[r2SCAN+rVV10] amorphous SiO2 with 4.1 OH per nm², etch step (*O)2Si(OH)2 + HF(g) + NH3(g) → (*O)SiF(OH)2 + *OH + NH3(g) (HF breaking the Si-O back bond, with NH3 as the proton's relay), at a site where one Si atom starts bonded to O at 1.60, O at 1.63, O at 1.64, O at 1.64 Å, 1.45 nm² cell (remark: one patch of a glass that a learned potential made; one site of one small amorphous model; the saddle covers only a later part of the step; the surface is metastable, as it has a lower form): Si-F separation at the saddle point (bond formed in the reaction) = 1.61 Å, N-H separation at the saddle point (bond formed in the reaction) = 1.01 Å, O-H separation at the saddle point (bond formed in the reaction) = 1.09 Å, F-H separation at the saddle point (bond broken in the reaction) = 3.13 Å, N-H separation at the saddle point (bond broken in the reaction) = 1.47 Å, Si-O separation at the saddle point (bond broken in the reaction) = 2.24 Å
[r2SCAN+rVV10] H-terminated Si(111) (one H per surface Si atom), etch step (*Si)SiHCl2 + HF(g) + H2O(g) → *SiH + H2O(g) + SiHCl2F(g) (HF breaking the last Si-Si back bond, with H2O as the proton's relay), A_cell = 1.15 nm²: Si-F distance at the transition state (a bond that the reaction forms) = 1.70 Å, O-H distance at the transition state (a bond that the reaction forms) = 0.99 Å, Si-H distance at the transition state (a bond that the reaction forms) = 1.95 Å, scissile F–H bond length in the transition structure = 1.88 Å, scissile O–H bond length in the transition structure = 1.19 Å, scissile Si–Si bond length in the transition-state geometry = 2.65 Å